Task: estimate the PET-MAD-S 1.6 (machine-learned potential) result for AsMg2Rb2Sb (P4mm) (remark: doubtful).
Answer: Tr(κ_L)/3 at room temperature 2.495 W m⁻¹ K⁻¹, 300 K lattice thermal conductivity (LTC) transverse to the c axis 3.224 W m⁻¹ K⁻¹, c-axis lattice thermal conductivity at room temperature 1.037 W m⁻¹ K⁻¹ and orientation-averaged phonon thermal conductivity at room temperature for isotopically pure material 2.529 W m⁻¹ K⁻¹

Q: What does PET-OMat-S (machine-learned potential) give for half-Heusler ZrPdGe (F-43m) (remark: doubtful)?
A: The Tr(κ_L)/3 at room temperature is 15.02 W m⁻¹ K⁻¹ and the orientation-averaged phonon thermal conductivity at room temperature for isotopically pure material is 16.00 W m⁻¹ K⁻¹.

Q: What does r2SCAN give for chalcopyrite MgP2Si (I-42d)?
A: The Tr(κ_L)/3 at room temperature is 26.93 W m⁻¹ K⁻¹, the 300 K lattice thermal conductivity (LTC) transverse to the c axis is 26.94 W m⁻¹ K⁻¹, the c-axis lattice thermal conductivity at room temperature is 26.91 W m⁻¹ K⁻¹ and the orientation-averaged phonon thermal conductivity at room temperature for isotopically pure material is 27.59 W m⁻¹ K⁻¹.

Task: estimate the r2SCAN result for Mg3O4Zn (Imm2) (at 4 GPa).
Answer: Tr(κ_L)/3 at room temperature 30.79 W m⁻¹ K⁻¹ and orientation-averaged phonon thermal conductivity at room temperature for isotopically pure material 32.02 W m⁻¹ K⁻¹

Task: estimate the r2SCAN result for LiPZn (P63mc).
Answer: Tr(κ_L)/3 at room temperature 5.319 W m⁻¹ K⁻¹, 300 K lattice thermal conductivity (LTC) transverse to the c axis 5.274 W m⁻¹ K⁻¹, c-axis lattice thermal conductivity at room temperature 5.411 W m⁻¹ K⁻¹ and orientation-averaged phonon thermal conductivity at room temperature for isotopically pure material 5.407 W m⁻¹ K⁻¹

Task: estimate the r2SCAN result for AuGeSiP3 (Cm) (remark: doubtful; metallic, and in good metals electrons carry most of the heat; the lattice part leaves out scattering by electrons, so may be too high).
Answer: Tr(κ_L)/3 at room temperature 6.589 W m⁻¹ K⁻¹ and orientation-averaged phonon thermal conductivity at room temperature for isotopically pure material 6.715 W m⁻¹ K⁻¹

Q: What does r2SCAN give for zinc-blende CdS (F-43m) (+1.5% shear strain between [110] and [001])?
A: The Tr(κ_L)/3 at room temperature is 14.95 W m⁻¹ K⁻¹ and the orientation-averaged phonon thermal conductivity at room temperature for isotopically pure material is 15.75 W m⁻¹ K⁻¹.
In experiments on unstrained CdS (P63mc), the thermal conductivity is 0.16 W/(cm K), or 16 W/(m K) (283 K).

Q: What does PET-MAD-S 1.6 (machine-learned potential) give for Sr2GeO4 (I4/mmm)?
A: The Tr(κ_L)/3 at room temperature is 9.331 W m⁻¹ K⁻¹, the 300 K lattice thermal conductivity (LTC) transverse to the c axis is 10.19 W m⁻¹ K⁻¹, the c-axis lattice thermal conductivity at room temperature is 7.612 W m⁻¹ K⁻¹ and the orientation-averaged phonon thermal conductivity at room temperature for isotopically pure material is 9.391 W m⁻¹ K⁻¹.

Task: estimate the PET-OMat-S (machine-learned potential) result for BaSe (P63/mmc).
Answer: Tr(κ_L)/3 at room temperature 3.814 W m⁻¹ K⁻¹, 300 K lattice thermal conductivity (LTC) transverse to the c axis 3.588 W m⁻¹ K⁻¹, c-axis lattice thermal conductivity at room temperature 4.265 W m⁻¹ K⁻¹ and orientation-averaged phonon thermal conductivity at room temperature for isotopically pure material 3.881 W m⁻¹ K⁻¹

Task: estimate the PET-OMAD-S (machine-learned potential) result for O2RbTl (R-3m).
Answer: Tr(κ_L)/3 at room temperature 3.689 W m⁻¹ K⁻¹, 300 K lattice thermal conductivity (LTC) transverse to the c axis 4.153 W m⁻¹ K⁻¹, c-axis lattice thermal conductivity at room temperature 2.760 W m⁻¹ K⁻¹ and orientation-averaged phonon thermal conductivity at room temperature for isotopically pure material 3.703 W m⁻¹ K⁻¹

Q: What does r2SCAN+rVV10 give for MoTe4W (P-6m2) (1 + 1 superlattice)?
A: The Tr(κ_L)/3 at room temperature is 17.86 W m⁻¹ K⁻¹, the 300 K lattice thermal conductivity (LTC) transverse to the c axis is 25.96 W m⁻¹ K⁻¹ and the orientation-averaged phonon thermal conductivity at room temperature for isotopically pure material is 18.74 W m⁻¹ K⁻¹.

Q: What does PBEsol give for BeO (F-43m)?
A: The Tr(κ_L)/3 at room temperature is 423.8 W m⁻¹ K⁻¹ and the orientation-averaged phonon thermal conductivity at room temperature for isotopically pure material is 434.8 W m⁻¹ K⁻¹.
In experiments on BeO (P63mc), the thermal conductivity is 2.5 W/(cm K) (approximate).